{"formula": "Sn2KSe2S2", "sg": "P1, triclinic", "xc": "PBEsol", "hole mass (harmonic mean over directions) [m_e]": 2.010, "energy of mixing from KSn2Se4 and KSn2S4 in the Cm structure [meV/atom]": 3.157}
{"formula": "NbAlO4", "sg": "C2/c, monoclinic", "xc": "MS2", "hole mass (harmonic mean over directions) [m_e]": 1.120}
{"formula": "Sn2Ca4S3O5", "sg": "Pm, monoclinic", "xc": "GAM", "remark": "doubtful", "hole mass (harmonic mean over directions) [m_e]": 0.932}
{"formula": "Pb8Cd2TeS3Se6", "sg": "Pm", "xc": "PBEsol", "hole mass (harmonic mean over directions) [m_e]": 0.245}